4H-SiC (space group P63mc, #186), Ti(Si)–V(C) complex, 4H polytype, charge +1, spin 1/2, on the hexagonal site of C and the quasi-cubic site of Si, about Cs symmetry, nucleus: Si with 3 C at 1.86 to 1.87 Å, 2.82 Å from the atom with the most spin | HSE06 (remark: the isotropic part lacks core polarization) | isotropic ²⁹Si hyperfine coupling a: -74.9 MHz | axial ²⁹Si hyperfine coupling b (A∥ = a + 2b): -21.4 MHz
electron-impact dissociative attachment of PH2Cl gas forming PH2 and Cl⁻ | PBE0-D3(BJ)//ωB97X-D3(BJ) (remark: not checked against measurements) | thermochemical threshold energy at 0 K: -0.21 eV
the second transition state in the aqueous cleavage of the Ga-P bond of GaCl2(H2O)-PH2 (a cluster model of GaP) by H3PO4, 3 further explicit waters, etchant at 1 mol/L, a path on which the metal first binds the new group; at this point: 2 H transfers | ωB97M-V/SMD//B3LYP-D4 | Ga-P Wiberg bond order (bond to the leaving group): 0.81 | intrinsic atomic orbital charge on the central Ga: 0.83 e | intrinsic atomic orbital charge on the leaving P: 0.06 e
polar Pca2_1 Hf0.5Zr0.5O2(001) slab between two TaN(110) electrodes held at the same potential, 8 cation planes thick, ordered alloy, rock-salt TaN strained to fit the film, abrupt single-domain model, polarization counted from cubic fluorite, at the interface that the polarization points toward | r2SCAN+rVV10 (remark: not checked against measurements; the film reconstructed here) | areal density of contacts from the film's Hf to the electrode's N: 3.8 per nm² | shortest length of contacts from the film's Hf to the electrode's N: 2.22 Å | mean length of contacts from the film's Hf to the electrode's N: 2.28 Å | areal density of contacts from the film's Zr to the electrode's Ta: 15.1 per nm² | shortest length of contacts from the film's Zr to the electrode's Ta: 2.79 Å | mean length of contacts from the film's Zr to the electrode's Ta: 3.40 Å
amorphous Ga-Zn-O with Ga:Zn = 2:1, O atom (neighbours Ga at 1.84 Å (which has 4 O), Ga at 1.84 Å (4 O), Zn at 2.05 Å (4 O); 2.13 Å from the defect) at an O vacancy (charge +2; the missing O was bonded to 1 Ga and 2 Zn; nearest metals Ga at 1.9 Å, Zn at 2.9 Å, Ga at 2.9 Å, Zn at 3.0 Å and Zn at 3.1 Å) | r2SCAN (remark: such values missed their lab check; a learned potential made the glass) | quadrupole coupling C_Q of ¹⁷O: 4.44 MHz | field-gradient asymmetry η: 0.81
Ti (space group P63/mmc, #194), randomly placed P atoms on Ti sites, 12.0 per 100 lattice sites, atoms at rest, averaged over directions | r2SCAN + Kubo-Greenwood on PBEsol geometries (remark: not checked against measurements; the lattice partly rebuilt itself on relaxing; a cell changed shape, which a film might not allow) | residual resistivity: 184 μΩ cm | residual resistivity per defect concentration: 15 μΩ cm per % of sites
aqueous conversion of [Sc(C2H5O7P2)(OH)(H2O)3]⁻ (distorted octahedral, singlet, ligand bound by 2 phosphoryl O, protonated at alcohol O and phosphoryl O) to [Sc(C2H4O7P2)(H2O)4]⁻ (octahedral, singlet, ligand bound by 2 phosphoryl O, protonated at alcohol O), balanced by liquid water; ligand, in any protonation state: 1-hydroxyethane-1,1-diphosphonate | PBE0-D3(BJ)/SMD//B3LYP-D4 with no outer waters (remark: not checked against measurements) | standard Gibbs energy change at 25 °C: 11.5 kJ/mol
Ge (space group Fd-3m), in compression along [110], other stresses relaxed | r2SCAN | stiffness of the softest long-wavelength acoustic wave (at 14% compressive strain): 3.1 GPa
reduced-density amorphous InGaZnO4 (ρ = 4.75 g cm⁻³), O atom (bonded to 2 Ga and 1 Zn; 2.78 Å from the defect) at an O vacancy holding two H (charge +2; as one H on metal and a hydroxyl; the missing O was bonded to 2 In and 1 Ga; nearest metals Ga at 1.7 Å, In at 2.0 Å, In at 2.4 Å, Ga at 3.3 Å and Zn at 3.8 Å) | r2SCAN (remark: not checked against measurements; a learned potential made the glass; without the cell's charged background, about 0.2 eV higher per unit of positive charge; with the core hole its sign may differ) | initial-state O 1s binding-energy shift (relative to its element's mean in the defect-free film): 0.39 eV | initial-state O 1s binding-energy shift (relative to the same atom without the defect): 0.17 eV
bare Ru(0001) surface, reaction Ru(EtCp)2 → C14H17Ru* + H* (by C-H scission; Ru(EtCp)2 = bis(ethylcyclopentadienyl)ruthenium) at a full inhibitor layer of methoxytrimethylsilane (bound by SiMe3(OMe) → SiC4H11O* + ½ H2; 2.5 per nm²), less one molecule per cell,, 1.57 nm² cell | r2SCAN+rVV10 | reacting C-H distance at the transition state: 1.44 Å | reacting H-Ru distance at the transition state: 1.66 Å | reacting C-Ru distance at the transition state: 2.10 Å
lone Mo ad-atom on Cu(111) | RPBE (remark: the same calculation in r2SCAN+rVV10 missed its lab check on metal adatoms) | adsorption energy from the free atom (negative if bound): -2.032 eV
wurtzite GaN (space group P63mc), F on N's site next to a vacancy of Ga, charge +2, spin 3/2, about Cs symmetry, nucleus: Ga with 4 N at 1.93 to 1.94 Å, 1.94 Å from the atom with the most spin, mean of 2 alike | HSE06 (remark: a state with opposed spins is lower; the ground state is unsure; the isotropic part lacks core polarization) | isotropic ⁶⁹Ga hyperfine coupling a: -32.9 MHz | axial ⁶⁹Ga hyperfine coupling b (A∥ = a + 2b): 1.16 MHz
TiAl (space group P4/mmm, #123), indices of the four-atom cell | PBEsol on rescaled r2SCAN geometries (remark: not checked against measurements) | bulk ballistic conductance per area at 300 K (along [1-10]): 0.887 ×10¹⁵ S/m²
gas-phase release of a singly charged hydrogen cation from HfHCl3⁺ to form HfCl3 | ωB97M-V//ωB97X-D3(BJ) (remark: not checked against measurements) | dissociation energy at 0 K: 6.01 eV
electron-impact dissociative attachment of NbF4(NCO) gas forming NbF3(NCO) and F⁻ | B2GP-PLYP-D3(BJ)//ωB97X-D3(BJ) (remark: not checked against measurements) | thermochemical threshold energy at 0 K: 1.86 eV
ZrSi2 (space group Cmcm, #63), (110)-oriented surface, outer planes as cut: Zr/Zr/Si/Si at depths of 0.0/0.8/1.3/2.0 Å, axes: 3.7 × 14.8 × 3.7 Å | r2SCAN+rVV10//rev-vdW-DF2 (remark: not checked against measurements) | work function: 3.51 eV [experiment: ZrSi2 (Cmcm): work function = 3.95 eV]
[MoCl(OH)3(H2O)2]⁻(aq), octahedral, quartet | B3LYP-D4/C-PCM with no outer waters (remark: a structure keeps a stray imaginary mode) | O-H bond length of the most positive H: 0.972 Å | zero-point energy: 227.4 kJ/mol | coordination number of Mo: 6
Si-O bond scission in Si(OH)3-OTi(OH)3 (Ti silicate cluster model) by aqueous F⁻, 3 further explicit waters, etchant at 1 mol/L, associative path | PBE0-D3(BJ)/SMD//B3LYP-D4 (remark: this method missed its lab check; the metal has fewer neighbors than in many solids, so may react far more easily than its film; the metal may hold too few waters; forms with a further bridge, which can be much lower, were left out) | Gibbs energy barrier at 25 °C (largest rise from the reactants or any minimum reached first): 54.2 kJ/mol | log10 of the Eyring rate per bond in s⁻¹ (25 °C, 1 mol/L of etchant): 3.3
the gas-phase reaction PCl2Br → PCl2 + Br | ωB97M(2)//PBE0-D3(BJ) | bond dissociation enthalpy at 298 K: 256.3 kJ/mol
methyl-terminated OSG (SiCOH) with Me/Si = 1.0 (Si22C22O33H66 cell), reaction Si-CH3 + NH3 → Si-NH2 + CH4 of one molecule with one Si-CH3 bond, at one 1.84 Å bond picked as typical, with the attacked Si bonded to 3 O and 1 C, and the leaving C to 3 H and 1 Si at angles of 109°, 111° and 113° to the bond | r2SCAN+rVV10 (remark: this method missed its lab check on reaction energies; the glass is a bond-switching model) | free energy of reaction (each gas at 1 bar, with the by-product removed to the gas, 25 °C): -0.68 eV | free energy of reaction (each gas at 1 bar, with the by-product removed to the gas, 400 °C): -0.64 eV | free energy of reaction (each gas at 1 bar, with the by-product removed to the gas, 900 °C): -0.59 eV
Nb (space group Im-3m), in shear on (123) along [11-1], other stresses relaxed | r2SCAN (remark: the structure may change to another form before the highest stress) | shortest Nb-Nb distance (among the unstrained crystal's neighbours, at the highest stress): 2.73 Å | longest Nb-Nb distance (among the unstrained crystal's neighbours, at the highest stress): 3.58 Å
(CH3)3CNH2(ads) → CH3C(CH2)(CH3)NH2(ads) + H(ads) on the W(110) surface | harmonic transition-state theory on rev-vdW-DF2 (remark: this method missed its lab check on barriers) | log10 of the forward rate constant in s⁻¹ (200 °C): 7.3 | log10 of the forward rate constant in s⁻¹ (300 °C): 8.1 | log10 of the forward rate constant in s⁻¹ (400 °C): 8.7 | log10 of the backward rate constant in s⁻¹ (300 °C, per site at unit coverages): 2.3 | log10 of the reaction probability per collision from the gas (300 °C): 0.0
gas-phase dissociation AlCl(OEt)⁺ → AlCl + OEt⁺ (rearranged) | ωB97M-V//ωB97X-D3(BJ) (remark: not checked against measurements) | dissociation energy at 0 K: 1.78 eV
Al(111)/w-Al0.67Sc0.33N(0001)/Al(111) capacitor in short circuit, 8 cation planes thick, ordered alloy with zigzag chains of the rarer cation, fcc Al strained to fit the film, abrupt single-domain model, with 1 N removed and 1 O added for each outermost cation at its top interface, polarized away from the top interface | LDA on r2SCAN+rVV10 geometries (remark: the same calculation in HSE06 missed its lab check) | electron barrier (interface that the polarization points away from): 0.35 eV | electron barrier (interface that the polarization points toward): 0.80 eV | hole barrier (interface that the polarization points away from): 2.53 eV | hole barrier (interface that the polarization points toward): 2.07 eV